DFT results

anti-ThCr2Si2-type BiLa₂O₂, Rh atom occupying a Bi lattice site (RhBi), 1 in 5 by GGA-PBEsol -> density of states within about 0.4 eV of the Fermi level 0.193 states/eV per atom